Computed values

amorphous Ge–Sb–Se (24 at.% Ge, 40 at.% Sb and 36 at.% Se); r²SCAN+rVV10 (remark: a learned potential made the glass); density: 5.31 g/cc
amorphous Si62Y26B12 oxide; r²SCAN+rVV10 (remark: a learned potential made the glass); density: 3.046 g/cc; elastic modulus: 60.790 GPa; avg. CN of cations: 4.470; average bond distance: 1.856 Å; ΔE_f: -3.129 eV atom⁻¹
amorphous indium zinc oxide (In0.95Zn0.05O1.475); r²SCAN+rVV10 (remark: a learned potential made the glass); density: 6.80 g/cc
amorphous Sb40As14Se46; r²SCAN+rVV10 (remark: a learned potential made the glass); density: 5.303 g/cc; elastic modulus: 22.078 GPa; mean coordination number: 2.670; average bond distance: 2.653 Å; ΔE_f: -0.109 eV atom⁻¹
amorphous Si90Al10 oxynitride with 67% N; r²SCAN+rVV10 (remark: a learned potential made the glass); density: 2.948 g/cc; elastic modulus: 211.054 GPa; avg. CN of cations: 4.008; average bond distance: 1.724 Å; ΔE_f: -1.631 eV atom⁻¹
amorphous Si54Al25B14Ti7 oxide; r²SCAN+rVV10 (remark: a learned potential made the glass); density: 2.364 g/cc; elastic modulus: 69.382 GPa; avg. CN of cations: 3.967; average bond distance: 1.649 Å; ΔE_f: -2.955 eV atom⁻¹
amorphous Ti53Ta30Al17 oxide; r²SCAN+rVV10 (remark: a learned potential made the glass); density: 5.247 g/cc; elastic modulus: 110.977 GPa; avg. CN of cations: 5.482; average bond distance: 1.930 Å; ΔE_f: -3.184 eV atom⁻¹
amorphous tin zinc oxide (Sn0.79Zn0.21O1.79); r²SCAN+rVV10 (remark: a learned potential made the glass); density: 6.353 g/cc; elastic modulus: 121.110 GPa; avg. CN of cations: 5.559; average bond distance: 2.054 Å; ΔE_f: -1.711 eV atom⁻¹
amorphous aluminum boron oxide (B/(Al+B) = 0.21); r²SCAN+rVV10 (remark: a learned potential made the glass); density: 3.00 g/cc
amorphous Zn77Ge13W10 oxide; r²SCAN+rVV10 (remark: a learned potential made the glass); density: 5.73 g/cc
amorphous Zn0.37In0.35Si0.28Ox; r²SCAN+rVV10 (remark: a learned potential made the glass); density: 5.156 g/cc; elastic modulus: 91.628 GPa; avg. CN of cations: 4.638; average bond distance: 1.972 Å; ΔE_f: -2.114 eV atom⁻¹
amorphous Ge30Nb26Ta24Hf20 oxide; r²SCAN+rVV10 (remark: a learned potential made the glass); density: 5.83 g/cc
amorphous Ge26Te39Se35; r²SCAN+rVV10 (remark: a learned potential made the glass); density: 4.869 g/cc; elastic modulus: 18.261 GPa; mean coordination number: 2.557; average bond distance: 2.529 Å; ΔE_f: -0.064 eV atom⁻¹
amorphous Fe–Zr–B (74 at.% Fe, 10 at.% Zr and 16 at.% B); DFT-r2SCAN (remark: a learned potential made the glass); density: 7.29 g/cc
amorphous Al-Si-O-N (cation ratio Al:Si = 58:42, N/(N+O) = 0.5); r²SCAN+rVV10 (remark: a learned potential made the glass); density: 3.04 g/cc
amorphous indium tin oxide (In0.73Sn0.27O1.635); r²SCAN+rVV10 (remark: a learned potential made the glass); density: 6.831 g/cc; elastic modulus: 112.327 GPa; avg. CN of cations: 5.783; average bond distance: 2.138 Å; ΔE_f: -1.775 eV atom⁻¹